Computed values

Within r2SCAN meta-GGA, Zr3NiPt2ZnIn2 [Amm2] is found to have an EFG tensor eigenvalue Vzz for Ni of 2.33 ×10²¹ V/m², a Ni quadrupolar asymmetry parameter ηQ of 0.87, an abs(CQ) for Ni of 9.12 MHz, a highest-frequency Ni NQR line of 5.10 MHz, an EFG tensor eigenvalue Vzz for Zn of 0.60 ×10²¹ V/m² and a Zn quadrupolar asymmetry parameter ηQ of 0.89.

monoclinic C₁₂H₂₀N₂O₂ [C2/c, monoclinic] was studied in r²SCAN+rVV10, where its Pugh ratio (K/G) equals 1.93, its speed of longitudinal sound waves equals 3.76 km s⁻¹, its S-wave velocity VS equals 2.08 km s⁻¹, its average sound velocity equals 2.32 km s⁻¹, its Debye temperature TD equals 348 K and its lower limit of lattice thermal conductivity equals 1.1 W/m-K.

VMn2Ni9 [P4/mmm] was studied in r2SCAN meta-GGA, where its ħω_p equals 2.54 eV, its rms electron group velocity at EF equals 2.25 ×10⁵ m/s, its resistivity–mean free path product (ρλ) equals 19.9 ×10⁻¹⁶ Ω m², its smallest intraband plasma frequency equals 0.93 eV, its highest plasma frequency ωp in any direction equals 3.04 eV and its resistivity–mean free path product along the best axis equals 13.7 ×10⁻¹⁶ Ω m².

Within r2SCAN meta-GGA, LaRuIrP2 [I-4m2] is found to have a Bader volume averaged over La sites of 21.9 Å3, a Bader volume averaged over Ru sites of 15.8 Å3, a Bader volume averaged over Ir sites of 18.5 Å3 and a Bader volume averaged over P sites of 17.0 Å3.

cubic Co₄Cu₃O₁₂Y [Im-3, cubic] was studied in r²SCAN+U, where its mean Bader charge on yttrium atoms equals 2.26 e, its mean Bader charge on copper atoms equals 1.31 e, its mean Bader charge on cobalt atoms equals 1.56 e and its mean Bader charge on oxygen atoms equals -1.04 e.

orthorhombic GeIn₅Y₂ [Pmmm, orthorhombic] was studied in r2SCAN meta-GGA, where its imaginary part of the interband dielectric function at 0.5 eV equals 117, its imaginary part of the interband dielectric function at 0.75 eV equals 62, its imaginary part of the interband dielectric function at 1 eV equals 39, its imaginary part of the interband dielectric function at 1.25 eV equals 36, its imaginary part of the interband dielectric function at 1.5 eV equals 31 and its imaginary part of the interband dielectric function at 2 eV equals 26.

monoclinic C₆H₆ClNO₂ [P2₁/m, monoclinic] was studied in r²SCAN + spin-orbit coupling, where its spin splitting ΔEVB equals 0.00 meV, its linear-in-k valence-band spin-splitting parameter equals 0.00 eV Å, its CB spin splitting equals 0.00 meV and its conduction band spin splitting parameter αc equals 0.00 eV Å.

Within r²SCAN+U, Sr6Ni5O15 [R32] is found to have an ab-plane hole mass of 48 m0 and a m*h,∥c of 10 m0.

Within r²SCAN+rVV10, monoclinic Au₄Ba₃Bi₂ [C2/m, monoclinic] is found to have an average interband ε₂ between 800 and 2500 nm of 12.

orthorhombic Au₂PdZr [Pmmn, orthorhombic] was studied in r2SCAN meta-GGA, where its imaginary part of the interband dielectric function at 3 eV equals 18 and its imaginary part of the interband dielectric function at 5 eV equals 11.

Within r2SCAN meta-GGA, trigonal AgMg₇Pd₂ [P3m1, trigonal] is found to have a bandwidth of hyperbolic dispersion of 0.00 eV and an average interband ε₂ between 800 and 2500 nm of 37.

Within r²SCAN+rVV10, orthorhombic AuPRb [Cmce, orthorhombic] is found to have a Bader volume averaged over Rb sites of 26.8 Å3, a Bader volume averaged over Au sites of 30.8 Å3 and a Bader volume averaged over P sites of 25.2 Å3.

Within r²SCAN shifted to the HSE06 gap + spin-orbit coupling, triclinic bismuth oxide [P1, triclinic] is found to have a static refractive index n(0) of 2.47, an electronic contribution to the dielectric constant of 6.08, a refractive index at a wavelength of 589 nm of 2.68, a birefringence in the long-wavelength limit of 0.098, a double refraction for 589 nm light of 0.165 and an absorption threshold for vertical transitions at α = 1 μm⁻¹ of 2.45 eV. Experimentally, Bi2O3 (α, P21/c) has a refractive index of 2.43 (at 589 nm).

orthorhombic Cs₂GeP₄Zn₃ [C222, orthorhombic] was studied in r²SCAN+rVV10, where its EFG tensor eigenvalue Vzz for Cs equals -5.52 ×10²¹ V/m², its Cs quadrupolar asymmetry parameter ηQ equals 0.17, its abs(CQ) for Cs equals 0.458 MHz, its highest-frequency Cs NQR line equals 0.098 MHz, its EFG tensor eigenvalue Vzz for Ge equals -2.06 ×10²¹ V/m² and its Ge quadrupolar asymmetry parameter ηQ equals 0.01.

KPrSeS [R3m] was studied in r²SCAN+rVV10, where its cell volume per atom equals 29.4 Å^3/atom.

tetragonal IrMo₄Nb₅ [P4/mmm, tetragonal] was studied in r2SCAN meta-GGA, where its optical dielectric constant (real part, 633 nm) equals -8.4 and its imaginary relative permittivity (2nk) at 633 nm equals 27.

rhombohedral LiNaPRb [R3m, rhombohedral] was studied in r²SCAN + spin-orbit coupling, where its spin splitting ΔEVB equals 0.00 meV and its CB spin splitting equals 0.00 meV.

rhombohedral I₂KTl [R-3m, rhombohedral] was studied in r²SCAN+rVV10, where its minimum K–I interatomic distance equals 3.49 Å and its minimum Tl–I interatomic distance equals 3.50 Å.

Within r²SCAN+rVV10, monoclinic AgSbSe₃ [C2/m, monoclinic] is found to have an incompressibility of 37 GPa.

Within r2SCAN meta-GGA, tetragonal AgNi₂Sc [P4/mmm, tetragonal] is found to have a n(Sc 3d) per atom summed over filled states of 2.0, a Sc 3d-band center vs. EF (occupied states) of -3.01 eV, a n(Ni 3d) per atom summed over filled states of 8.9, a Ni 3d-band center vs. EF (occupied states) of -2.19 eV, a n(Ag 4d) per atom summed over filled states of 9.7 and an Ag 4d-band center vs. EF (occupied states) of -6.13 eV.

Within r2SCAN meta-GGA, Ba2Pd12Sn7 [P-3] is found to have a resistivity–mean free path product along the worst axis of 27.7 ×10⁻¹⁶ Ω m².

orthorhombic AuEu₃ [Pnma, orthorhombic] was studied in r2SCAN meta-GGA, where its density of states at the Fermi level equals 1.05 per eV per atom.

tetragonal Au₂O₄Zn [I4₁/a, tetragonal] was studied in r2SCAN meta-GGA, where its ab-plane hole mass equals 0.58 m0 and its m*h,∥c equals 32 m0.

cubic AlZn₇ [Fm-3m, cubic] was studied in r2SCAN meta-GGA (remark: elastically unstable), where its density ρ equals 6.90 g/cm^3.

tetragonal CoFeRh [I4mm, tetragonal] was studied in r2SCAN meta-GGA, where its cell volume per atom equals 12.5 Å^3/atom.

rhombohedral F₈K₃Rb₃Zn [R-3m, rhombohedral] was studied in r²SCAN shifted to the HSE06 gap, where its static refractive index n(0) equals 1.40, its electronic contribution to the dielectric constant equals 1.95, its refractive index at a wavelength of 589 nm equals 1.40, its birefringence in the long-wavelength limit equals 0.000, its double refraction for 589 nm light equals 0.001 and its constringence equals 95.

Within r2SCAN meta-GGA, tetragonal CoGaLa₂Sn [P4/mmm, tetragonal] is found to have a volume-normalized absorption cross section of a small nanosphere in water (400–700 nm) of 14 μm²/μm³ and a volume-normalized absorption cross section of a small nanosphere in water (700–1350 nm) of 5.1 μm²/μm³.

Within r2SCAN meta-GGA, rhombohedral La₃MgZn₄ [R-3m, rhombohedral] is found to have a minimum La–Zn interatomic distance of 3.04 Å and a minimum Mg–Zn interatomic distance of 3.14 Å.

Cs2KCrH6 [Fm-3m] was studied in r2SCAN meta-GGA, where its me* equals 2.10 m0.

Within r²SCAN+U, tetragonal BaCoMnO₅Y [P4mm, tetragonal] is found to have a density of states at the Fermi level of 0.11 per eV per atom.

tetragonal BiLuO₄ [I4₁/a, tetragonal] was studied in r2SCAN meta-GGA, where its ΔE_hull equals 7 meV atom⁻¹, its cohesive energy Ec equals 5.17 eV atom⁻¹, its density ρ equals 9.75 g/cm^3 and its heat of formation with spin-orbit effects included equals -2.098 eV atom⁻¹.

Within r²SCAN+rVV10, monoclinic AuBa₃Ni [C2/m, monoclinic] (remark: metallic, and in good metals electrons carry most of the heat) is found to have a Pugh ratio (K/G) of 1.82, a speed of longitudinal sound waves of 2.16 km s⁻¹, a S-wave velocity VS of 1.22 km s⁻¹, an average sound velocity of 1.35 km s⁻¹, a Debye temperature TD of 118 K and a lower limit of lattice thermal conductivity of 0.22 W/m-K.